First-principles data

Calculations on interstitial oxygen atom at the 1/2⟨111⟩ edge dislocation in Nb (space group Im-3m, no. 229) (Burgers vector 1/2⟨111⟩, line along ⟨112⟩, glide plane (110), one defect per 8.0 Å of line) with r²SCAN on PBEsol geometries (remark: this method missed its lab check in other metals) yield a binding energy to the dislocation (positive = attractive) of 0.16 eV.
Calculations on the reaction (Cp)* → cyclo[CCHCHCHCH]* + H* on Mo/N-terminated β-Mo2N(001) with rev-vdW-DF2 (remark: not checked against measurements) yield a ΔE of reaction with adsorbates at infinite separation of -0.19 eV.
With DD-r²SCAN, we obtain for a defect pair of a vacancy on the zinc sublattice and substitutional magnesium on the zinc site in Ga1 In1 O4 Zn1 (space group P2/m, no. 10) (with its cations ordered, net spin 1 μB at charge -1 and 0 μB at charge -2) (remark: one charge is never the lowest (negative U); the carrier changes its orbital on the way; from an extrapolated curve; such barriers missed their lab check, and real ones can be far lower) a ΔEb for hole capture, q = -2 (classical, from potential energy curves along the configuration coordinate) of 0.08 eV.
With HSE06 on r²SCAN geometries, we obtain for O_Sb at the Al core of the 90° Shockley partial dislocation in Al1 Sb1 (space group F-43m, no. 216) (Burgers vector 1/6⟨112⟩, line along ⟨110⟩, glide plane (111), core structure: glide set, with the double-period reconstruction, one defect per 17.5 Å of line) (remark: the same calculation in r2SCAN missed its lab check in Si; the core shifts or is rebuilt, so it depends on the defects' spacing; includes the potential of a charged line, which depends on the cell) a defect–dislocation interaction energy, attraction counted as positive, Fermi energy 0.37 eV above the valence band edge of 1.36 eV and a defect–dislocation interaction energy, attraction counted as positive, Fermi energy 1.15 eV above the valence band edge of 0.97 eV.
With DLPNO-CCSD(T)/CBS//B3LYP-D4 plus ωB97M-V/SMD solvation, we obtain for the aqueous cleavage of the Si-Ge bond of SiH3-GeH3 (a cluster model of SiGe) by F⁻ with NH4⁺ (3 further explicit waters, etchant at 1 mol/L, its parts already together, associative path) (remark: this method missed its lab check) a Gibbs energy ΔG of the post-reactive complex relative to the reactants at infinite separation (25 °C) of -13.3 kJ/mol.
With harmonic transition-state theory on rev-vdW-DF2, we obtain for adsorbed AlClI2 → adsorbed AlI2 + adsorbed Cl on θ-CuAl2(101) with Al/Cu termination (remark: this method missed its lab check on barriers) a log10 of the rate constant of the forward reaction in s⁻¹ at 200 °C of 10.6, a log10 of the rate constant of the forward reaction in s⁻¹ at 300 °C of 10.9, a log10 of the rate constant of the forward reaction in s⁻¹ at 400 °C of 11.1, a log10 of the backward rate constant in site⁻¹ s⁻¹ at 300 °C and unit coverages of 12.0 and a log10 of the reactive sticking coefficient at 300 °C of 0.0.
With HISS, we obtain for a defect pair of substitutional scandium on the gallium site and substitutional beryllium on the gallium site in hexagonal GaN (net spin 1 μB at charge 0 and 0 μB at charge -1) (remark: such values missed their lab check) an effective vibrational energy ħΩ of the charge 0 state along the 0/-1 configuration coordinate of 37 meV, a ΔE_rel at q = -1, initial geometry q = 0 of 1.18 eV, a Huang–Rhys factor for lattice relaxation after the charge-state change 0 → -1, evaluated in charge state -1 of 26, an effective vibrational energy ħΩ of the charge -1 state along the 0/-1 configuration coordinate of 43 meV and a FWHM at 0 K of the luminescence from electron capture by a centre of charge 0 of 0.44 eV.
With RPBE, we obtain for Si diffusion along the Σ19 (116)[1-10] symmetric tilt grain boundary in bcc W (remark: the same calculation in r2SCAN missed its lab check; may depend on the cell's width) an activation energy in the easiest direction minus the bulk value of -3.21 eV and an activation enthalpy of s·δ·Dgb relative to volume diffusion, lowest-energy direction of -5.26 eV.
With r²SCAN+rVV10, we obtain for the etch step (*Si)(*SiH)2Si• + FNO(g) → (*Si)(*SiH)2SiF + NO(g) (the dangling bond taking F from FNO) on hydrogen-terminated silicon (110) with one Si-H bond per top-layer atom (1.25 nm² cell) (remark: its k-points omit Γ, so the gap may be too wide; other bonds change too) a calculated thin-slab bandgap (transition state, surface states included) of 1.38 eV.
With rev-vdW-DF2 on r²SCAN+rVV10 geometries, we obtain for the reaction B-C + CH3OH → B-OCH3 + H-C of one molecule with one B-C bond in amorphous SiBCN (hydrogen content 8 at.%, cell composition Si28B24N54C8H10) (at one 1.53 Å bond picked for a low transition state, with the attacked B bonded to 2 N and 1 C, and the leaving C to 2 B and 2 Si at angles of 86°, 113° and 129° to the bond) (remark: the same calculation in r2SCAN+rVV10 missed its lab check on reaction energies; the glass is a bond-switching model; this glass's gap and easiest reactions may be those of defects) a reaction energy relative to the gas-phase molecule and the pristine glass (negative = exothermic) of -0.36 eV.
Calculations on the etch step (*O)SiF3 + HCl(g) → *OH + SiClF3(g) (HCl breaking the last Si-O back bond; once the site has reacted with 2 HF; the site also has a dative bond to *NH2) on amorphous Si2N2O with 1.7 NH2, 3.4 OH and 3.4 NH per nm² (at the Si that starts bonded to F at 1.64, F at 1.64, F at 1.67, N at 1.75 and O at 1.77 Å, whose 1.77 Å bond breaks, 1.18 nm² cell) with r²SCAN+rVV10 (remark: one patch of a glass that a learned potential made; one site of one small amorphous model; the reference surface relaxed to a lower form; the surface is metastable, as it has a lower form) yield a vacuum-referenced highest occupied eigenvalue of the slab prior to the step of -6.08 eV, a vacuum-referenced lowest unoccupied eigenvalue of the slab prior to the step of -1.62 eV, a Δμ⊥ per cell (initial surface → TS, outward positive) of -0.29 e Å and a Hirshfeld (stockholder) charge of the reacting oxygen atom in the activated complex of -0.27 e.
With LAK, we obtain for Nb on Hf's site in a stack of monoclinic HfO2(010) between Mo(110) electrodes (2.4 Å from the electrode's outer plane at interface 1, at a site bonded to 1 Mo + 5 O, 9.4×10¹³ per cm²) (remark: one site in one model; includes another atom's leaving its site; only its sign was checked against measurements) a change in n-type Schottky barrier height, ΔSBH_n (positive with rising EWF) of 0.06 eV.
Calculations on SiH2CH3 adsorbed on Si-terminated MnP-structured RhSi(011) (b < a < c) precovered with 8.8 Cl nm⁻² (1.58 nm² cell) with RPBE//rev-vdW-DF2 (remark: the same calculation in rev-vdW-DF2 missed its lab check on clean surfaces) yield an energy of formation from CH4(g), SiH4(g) and H2(g) of 0.76 eV and a ΔE_ads relative to the clean surface (positive = weaker adsorption) of 1.00 eV.
With PBEsol on HSE06 geometries, we obtain for a defect pair of substitutional yttrium on the hafnium site and substitutional aluminum on the zirconium site in ordered Hf0.5Zr0.5O2 (space group Pc, no. 7) (polar orthorhombic phase, Hf and Zr in alternate (001) planes, charge -1, spin 1/2, about C1 symmetry, nucleus: Al with 6 O at 1.92 to 2.01 Å, part of the defect, 1.92 Å from the atom with the most spin) (remark: this charge is never the stable one; the isotropic part lacks core polarization) an isotropic ²⁷Al HFCC of -23.5 MHz and a ²⁷Al anisotropic hyperfine constant b (A∥ = a + 2b) of 0.82 MHz.
With harmonic transition-state theory on optB88-vdW//rev-vdW-DF2, we obtain for CH3CH2OH(a) → CH3CH2O(a) + H(a) on the Ru(0001) surface with a preadsorbed oxygen density of 9.8 atoms/nm² (1.02 nm² cell) (remark: the same calculation in rev-vdW-DF2 missed its lab check on clean surfaces' barriers; any barrier to entering the layer is left out) a base-10 logarithm of the reaction probability per incident gas molecule at 300 °C, if not blocked by the layer of -2.8.
With r²SCAN+rVV10, we obtain for the band of the symmetric C-H stretch of CH3 bonded to Si (2 modes per cell) at the reacting site after the step O-H* + O-SiMe2(NMe2)* → (O)2SiMe2* + HNMe2 (earlier: SiMe2(NMe2)2 binds at O-H and loses NMe2 as HNMe2) on OH-terminated α-Al2O3(0001) with 15.3 bridging OH nm⁻² (1.4 nm² cell) (remark: such values missed their lab check in r2SCAN+rVV10; the product may have lower forms) a harmonic freq. (intensity-weighted avg.) of 3006 cm^-1, an anharmonic frequency (Morse estimate) of 2879 cm^-1 and a harmonic frequency of the deuterated isotopologue (D replacing H) of 2161 cm^-1.
Calculations on Ar bound to the Si vacancy in Ni3 Si1 (space group Pm-3m, no. 221) (Ar next to 12 Ni, including the vacancy's formation, Ar taken from Ar gas, removed Si referred to the pure element) with PBEsol on rescaled r²SCAN geometries (remark: not checked against measurements) yield a solution energy E_sol excluding zero-point energy of 8.94 eV and a heat of solution with the ZPE correction calculated in r2SCAN of 8.97 eV.
Calculations on the Cl_O defect in a-Ga-Zn-O (Ga/Zn = 1/5) (at an O site originally bonded to Ga at 1.82 Å, Ga at 1.84 Å, Zn at 1.98 Å) with HISS (remark: a learned potential made the glass; not checked against measurements; one site in one model) yield a Fermi level, counted upwards from the conduction band minimum, at which the ion takes two electrons and parts into a neutral O vacancy and a distant ion (charge +1) of -0.36 eV.
With r²SCAN on HSE06 geometries, we obtain for Ir on In's site in bixbyite In2O3 (space group Ia-3) (charge +1, spin 1/2, on the In site with 6 O at a mean 2.18 Å, about Ci symmetry, nucleus: In with 6 O at 2.13 to 2.24 Å, 3.35 Å from the atom with the most spin, mean of 2 alike) (remark: the isotropic part lacks core polarization) a ¹¹⁵In isotropic hyperfine constant of -24.2 MHz and a ¹¹⁵In anisotropic HF coupling A_aniso (A∥ = A_iso + 2A_aniso) of 0.29 MHz.
Calculations on a Zn atom (bonded to 4 O and 1 H; to 4 O without the defect; 1.89 Å from the defect) at an O vacancy holding one H (charge +1; as H on metal; the missing O was bonded to 1 Ga and 2 Zn; nearest metals Ga at 1.8 Å, Zn at 1.9 Å, Zn at 2.1 Å, Zn at 2.9 Å and Ga at 3.3 Å) in amorphous In-Ga-Zn oxide (In:Ga:Zn = 2:1:3) with r²SCAN (remark: such values missed their lab check; a learned potential made the glass) yield a C_Q(⁶⁷Zn) of -17.9 MHz and an electric field gradient asymmetry parameter of 0.88.
With HSE, we obtain for Hf0.5Zr0.5O2, tetragonal, S.G. P42/nmc, cation sites 12.5% Al and 6.25% Mo (stress-free, one quasi-random Hf13Zr13Al4Mo2O64 cell) (remark: not checked against measurements; the tetragonal cell is distorted, and is tetragonal only on average) a calculated bandgap energy (counting any defect levels) of 3.70 eV.
Calculations on substitutional ruthenium on the tin site in cassiterite (SnO2) (net spin 3 μB at charge +1 and 2 μB at charge 0) with DD-r²SCAN + one-dimensional multiphonon theory with HSE06 coupling (remark: other routes probably dominate; such values missed their lab check badly, and real capture can be far faster) yield a direct non-radiative multiphonon capture cross-section for electrons at 300 K, defect initially in charge state +1 of 8.9e-21 cm².
Calculations on an O vacancy near an interface of the Hf0.5Zr0.5O2/SiO2/Si(001) stack (0.1 Å into the amorphous Hf0.5Zr0.5O2 from interface 2, the first interface of SiO2 with Hf0.5Zr0.5O2, at a site bonded to 1 Si + 2 Zr) with HSE (remark: one site in one model; one charge is only metastable; the glass itself may hold the carrier; not converged with the cell's size; this method missed its lab check) yield an E − Ev of Si for the vertical -1 → 0 transition of 0.23 eV, a relaxation energy after the vertical transition from charge -1 to 0 of 1.05 eV and a mass-weighted displacement ΔQ between charge states 0 and -1 of 3.8 amu^½ Å.
Calculations on an O atom (in C14H20HfO; bonded to C and Hf) of reacted Hf(MeCp)2Me(OMe) (rearranged) on bare Mo(110) (coverage 0.65 per nm²) with RPBE ΔSCF on r²SCAN+rVV10 geometries (remark: not checked against measurements; other products may be lower) yield a core-level O 1s binding-energy shift (relative to O bonded to C and Hf in gaseous Hf(MeCp)2Me(OMe), after adding the adsorbate-free surface's work function) of -0.61 eV.
With LDA on r²SCAN+rVV10 geometries, we obtain for a freestanding ZrO2 membrane with (101) faces and 8 cation layers, derived from the polar oIII polymorph (Pca2_1) (polar axis c, in-plane lattice relaxed, with areas as cut, bare, faces named by its polarization as cut) (remark: not checked against measurements; the film left that phase as it relaxed, and what it became depends on the search) an E_vac at the face with positive polarisation charge referenced to E_vac at the face with negative polarisation charge of -0.01 eV.
Calculations on NbI5 adsorbed on the N(CH3)2-precovered Si-terminated NbSi2(10-12) surface (3.3 N(CH3)2/nm²) (1.53 nm² cell) with RPBE//rev-vdW-DF2 (remark: the same calculation in rev-vdW-DF2 missed its lab check on clean surfaces; an adsorbed state may be short-lived; it may split as it lands; the search may have missed a lower arrangement of the layer) yield a ΔE_ads relative to the clean surface (positive = weaker adsorption) of 2.35 eV.
With DD-r²SCAN, we obtain for a defect pair of substitutional vanadium on the silicon site and substitutional magnesium on the silicon site in 4H-SiC (in its lowest form at each charge) (remark: not checked against measurements) a lowest of the three principal elastic dipole components, charge -1, Fermi level pinned to the VBM (positive = lattice dilation) of 12.8 eV, an intermediate principal component of the defect elastic dipole in charge state -1, Fermi energy at the valence-band maximum, positive for a defect that expands the host of 14.5 eV and a largest principal value of the elastic dipole tensor in charge state -1 with the Fermi level at the VBM (positive for lattice expansion) of 15.0 eV.
Calculations on CCHCHCHCCHCHC on Rh(111) with 6.0 preadsorbed O atoms per nm² (1.01 nm² cell) with rev-vdW-DF2 (remark: the layer rearranges into a higher form than its reference, and a lower one may exist) yield a net atoms-in-molecules (AIM) charge of the adsorbate of -0.48 e.
Calculations on the reaction Ni(dmap)2* → Ni(CH3N(CH3)CH2C(CH3)O)(dmap)* + H* on Ni/Si-terminated NiSi(111) precovered with 5.2 Cl per nm² (1.54 nm² cell, dmap: 1-dimethylamino-2-propoxide) with harmonic transition-state theory on optB88-vdW//rev-vdW-DF2 (remark: the same calculation in rev-vdW-DF2 missed its lab check on clean surfaces' barriers; the layer rearranges into a higher form than its reference, and a lower one may exist; the search may have missed a lower arrangement of the layer; may be too fast, as any rise to the separated fragments isn't counted) yield a log10 of the rate constant of the forward reaction in s⁻¹ at 200 °C of -1.4, a log10 of the rate constant of the forward reaction in s⁻¹ at 300 °C of 1.2, a log10 of the rate constant of the forward reaction in s⁻¹ at 400 °C of 3.1 and a base-10 logarithm of the reaction probability per incident gas molecule at 300 °C, if not blocked by the layer of 0.0.
Calculations on O-site N near the a-Al2O3/a-InGaZn4O7 interface (1.0 Å into the amorphous InGaZn4O7 from interface 1, at a site bonded to 1 Al + 2 Ga + 1 Zn) with r²SCAN (remark: one site in one model; the glass itself may hold the carrier; includes a wider rearrangement of the stack; the same calculation in HSE06 missed its lab check) yield a +2/-1 CTL referenced to the VBM of amorphous InGaZn4O7 of 0.43 eV.
Calculations on InP(110) slab, initially bare, with Cl surface coverage of 10.9 atoms per square nanometre (1.47 nm² cell) with r²SCAN+rVV10 (remark: a rebuilt layer, which a real surface needn't reach; from a provisional projection) yield a mean Cl-In ICOHP for added Cl bonded to 2 In of -3.15 eV.
With r²SCAN ΔSCF on r²SCAN+rVV10 geometries, we obtain for a surface As atom (bonded to 2 Ga and In, and to Hf of the adsorbate; 0.5 Å below the adsorbate-free surface's top heavy atom) beside intact adsorbed HfCl4 on In0.5Ga0.5As(110) (clean surface) (coverage 0.69 per nm²) (remark: its lab check passed, but had no case like this; the alloy is an ordered stand-in; its calibration, in a metal, may not carry over) a BE(As 3d5/2) relative to E_vac of the surface prior to adsorption (single-line experimental calibration) of 45.71 eV.